{"compound": "LaMnCoP2", "space_group": "I-4m2", "method": "r²SCAN", "remark": "without LO-TO splitting", "highest-frequency Γ mode without LO–TO splitting [1/cm]": 434}
{"compound": "AgBSe2", "space_group": "I-42d, tetragonal", "method": "GGA-PBEsol", "remark": "without LO-TO splitting", "highest-frequency Γ mode without LO–TO splitting [1/cm]": 579}
{"compound": "Sc2LaH3At6", "space_group": "Cm, monoclinic", "system": "using the LaSc2F3At6 cell parameters", "method": "r2SCAN+D3(BJ)", "remark": "without LO-TO splitting", "highest-frequency Γ mode without LO–TO splitting [1/cm]": 878}
{"compound": "Li3As (trilithium arsenide)", "space_group": "Fm-3m, cubic", "method": "r²SCAN", "remark": "without LO-TO splitting", "highest-frequency Γ mode without LO–TO splitting [1/cm]": 378}
{"compound": "PdNb3", "space_group": "Pm-3n, cubic", "method": "GGA-PBEsol", "remark": "without LO-TO splitting", "highest-frequency Γ mode without LO–TO splitting [1/cm]": 241}
{"compound": "HgMn2Mg3S6", "space_group": "P3m1, trigonal", "method": "GGA-PBEsol", "remark": "not the ground state; without LO-TO splitting", "highest-frequency Γ mode without LO–TO splitting [1/cm]": 386}
{"compound": "BBr3 (boron bromide)", "space_group": "P63/m, hexagonal", "system": "at 4 gigapascals", "method": "vdW-DF-cx", "remark": "without LO-TO splitting", "highest-frequency Γ mode without LO–TO splitting [1/cm]": 803}
{"compound": "AlGaTe3", "space_group": "P21/m", "method": "HSE06+D3(BJ)", "remark": "without LO-TO splitting", "highest-frequency Γ mode without LO–TO splitting [1/cm]": 316}
{"compound": "Pb3Si2C3", "space_group": "Fmm2, orthorhombic", "method": "DFT-LDA", "remark": "without LO-TO splitting", "highest-frequency Γ mode without LO–TO splitting [1/cm]": 940}
{"compound": "Ba3S2Se", "space_group": "P-3m1, trigonal", "method": "GGA-PBEsol", "remark": "without LO-TO splitting", "highest-frequency Γ mode without LO–TO splitting [1/cm]": 227}
{"compound": "ScNbO4", "space_group": "Cmc21", "system": "+0.8% biaxial strain in the (001) plane", "method": "r²SCAN", "remark": "without LO-TO splitting", "highest-frequency Γ mode without LO–TO splitting [1/cm]": 948}
{"compound": "BaPbO3", "space_group": "R3m", "method": "r²SCAN", "remark": "without LO-TO splitting", "highest-frequency Γ mode without LO–TO splitting [1/cm]": 566}